{"formula": "CaCu2Al2", "sg": "I4/mmm", "case": "(100) surface, 8.3 Å film", "xc": "DFT-HSE06", "remark": "doubtful: it includes the strain energy of another functional's geometry", "surface formation energy [J m-2]": 1.1}
{"formula": "orthorhombic bismuth metasilicate", "sg": "Cmc2₁", "xc": "DFT-r2SCAN", "volume [Å3/atom]": 14}
{"formula": "ZrTi₃Sb₂P₂", "sg": "P3m1", "case": "neutral Sb on the P site (next to 6 Ti), 32-atom simulation cell", "xc": "DFT-r2SCAN", "D(E) averaged from about 0.4 eV below to about 0.4 eV above E_F [states/eV per atom]": 0.420}
{"formula": "AgVF₆", "sg": "C2/m", "case": "neutral H at an interstitial site, 32-atom simulation cell", "xc": "DFT-HSE06", "remark": "doubtful", "theoretical maximum bandgap in the neighbourhood of the Fermi energy [eV]": 1.164}
{"formula": "(112̄0) LiTl₂GaF₆ surface", "sg": "P3̄m1", "case": "film thickness 11.7 Å", "xc": "HSEsol", "theoretical E_g^dir [eV]": 6.035}
{"formula": "Cd2HgZnS4", "sg": "P1", "case": "neutral S vacancy (next to 1 Cd, 2 Hg and 1 Zn), 32-atom cell, from the pure elements", "xc": "r2SCAN+SOC", "remark": "doubtful: it includes the strain energy of another functional's geometry", "energy of formation [eV]": 2.0}
{"formula": "pyrochlore calcium pyroantimonate", "case": "neutral Ca monovacancy, 44-atom simulation cell", "xc": "DFT-r2SCAN", "mean outward NN displacement Δr around the defect [Å]": 0.075, "displacement d_max of the most displaced host atom [Å]": 0.138}
{"formula": "Sb₄S₂SeTe₃", "sg": "Cm", "case": "freestanding sheet, 1 layer thick", "xc": "mTASK", "remark": "doubtful", "E_vac − E_VBM [eV]": 6.0}
{"formula": "(101) Co₂PtAl₃ surface", "sg": "P4/mmm", "case": "film thickness 10.7 Å", "xc": "optB86b-vdW", "theoretical band gap [eV]": 0.0}
{"formula": "(110) ordered Ta₂W₂.₅Mo₀.₅ surface", "sg": "P4/mmm", "case": "film thickness 6.8 Å", "xc": "PET-MAD-S 1.6 (machine-learned potential)", "surface formation energy [J m-2]": 3.1}
{"formula": "PtNiCu₆", "sg": "C2/m", "xc": "DFT-PBEsol", "ΔH_f [eV/atom]": 0.0}
{"formula": "HfZr₂C₃", "case": "slab cut parallel to the (101̄0) plane, roughly 11 Å in thickness, a {211} face of the cubic parent, outermost carbon substituted with boron", "xc": "DFT-HSE06", "theoretical band gap [eV]": 0.0}
{"formula": "In₃GaP₂As₂", "sg": "P4̄m2", "case": "neutral P monovacancy (next to 2 Ga and 2 In), 32-atom simulation cell, with respect to the elemental phases", "xc": "DFT-HSE06", "remark": "doubtful: it includes the strain energy of another functional's geometry", "energy of formation [eV]": 2.9}
{"formula": "V2PdAgS4", "sg": "P-3m1", "case": "neutral V-on-Ag antisite, 32-atom cell, from the pure elements", "xc": "DFT-PBEsol", "energy of formation [eV]": 1.3}
{"formula": "ZrTi2Sn2S10", "sg": "C2/m", "case": "sheet, 2 layers", "xc": "DFT (LDA)", "EA [eV]": 6.2}
{"formula": "(110) Hf₃TiIn surface", "sg": "Cmcm", "case": "film thickness 8.1 Å", "xc": "DFT-PBEsol", "surface formation energy [J m-2]": 1.9}
{"formula": "V₃B₂", "sg": "P4/mbm", "case": "Ag dopant on a vanadium site (6-fold site), sublattice concentration 1/18", "xc": "rVV10", "remark": "doubtful: it includes the strain energy of another functional's geometry", "ΔE_sub [eV]": 4.8}
{"formula": "HfTa₃C₂", "sg": "P6₃/mmc", "case": "neutral Ta monovacancy (6-fold site), 48-atom simulation cell, with respect to the elemental phases", "xc": "optPBE-vdW", "remark": "doubtful: it includes the strain energy of another functional's geometry", "energy of formation [eV]": 4.5}
{"formula": "K₂CdSnS₄", "sg": "C2", "xc": "TPSS", "theoretical maximum bandgap in the neighbourhood of the Fermi energy [eV]": 2.259, "theoretical occupied-unoccupied gap [eV]": 2.259, "experimental value": "K2CdSnS4 (monoclinic): band gap 2.2 eV"}
{"formula": "elpasolite cesium sodium lanthanum chloride", "sg": "Fm3̄m", "xc": "DFT-HSE06", "theoretical maximum bandgap in the neighbourhood of the Fermi energy [eV]": 6.606, "theoretical occupied-unoccupied gap [eV]": 6.606}
{"formula": "Y4RhNi", "sg": "C2/c", "case": "(001) surface, 5.0 Å film", "xc": "DFT-r2SCAN", "D(E) averaged from about 0.2 eV below to about 0.2 eV above E_F [states/eV per atom]": 0.920}
{"formula": "YSc₂N", "sg": "R3̄m", "case": "neutral Sc monovacancy, 36-atom simulation cell, with respect to the elemental phases", "xc": "DFT-r2SCAN", "remark": "doubtful: it includes the strain energy of another functional's geometry", "energy of formation [eV]": 2.7}
{"formula": "(111) L12 Fe₃Ni surface", "sg": "Pm3̄m", "case": "film thickness 4.0 Å", "xc": "DFT-PBEsol", "surface formation energy [J m-2]": 2.5}
{"formula": "BaAgBi", "sg": "P6̄m2", "xc": "DFT-PBEsol", "ΔH_f [eV/atom]": -0.6}
{"formula": "(110) Al₂GeS surface", "sg": "I4̄2d", "case": "film thickness 3.9 Å", "xc": "DFT-r2SCAN", "average nearest-neighbor distance [Å]": 2.342, "vertical distance between the film's topmost and bottommost nuclei [Å]": 3.086, "min. internuclear distance [Å]": 2.269}
{"formula": "YMnCrSi₂", "sg": "I4̄m2", "case": "Ti dopant on a Mn site, sublattice concentration 1/5", "xc": "DFT-r2SCAN", "D(E) averaged from about 0.4 eV below to about 0.4 eV above E_F [states/eV per atom]": 0.391, "DOS spin polarization near E_F [%]": -24.21, "total spin moment per cell [μB]": 0.729, "largest local magnetic moment (spin contribution) [μB]": 3.459}
{"formula": "MgRuCoSi", "sg": "F4̄3m", "xc": "DFT (LDA)", "remark": "doubtful: it includes the strain energy of another functional's geometry", "ΔH_f [eV/atom]": -0.4}
{"formula": "YSc₅P₆", "sg": "C2/m", "xc": "DFT-r2SCAN", "volume [Å3/atom]": 20}
{"formula": "TlPdF₃", "sg": "Pm3̄m", "case": "neutral native F interstitial, 40-atom simulation cell", "xc": "OFR2", "D(E) averaged from about 0.4 eV below to about 0.4 eV above E_F [states/eV per atom]": 0.285}
{"formula": "ScFe₂GeC", "sg": "Cmcm", "xc": "DFT-PBEsol", "remark": "doubtful: it relaxed to a cell whose proportions differ from the given one's by over 8%", "volume [Å3/atom]": 12}
{"formula": "Nb₂CuSn", "sg": "P4/mmm", "case": "neutral Sn monovacancy, 32-atom simulation cell", "xc": "DFT-HSE06", "D(E) averaged from about 0.4 eV below to about 0.4 eV above E_F [states/eV per atom]": 0.426}
{"formula": "VNbO₄", "sg": "I4₁/a", "xc": "PBEsol+U", "largest local magnetic moment (spin contribution) [μB]": 1.893}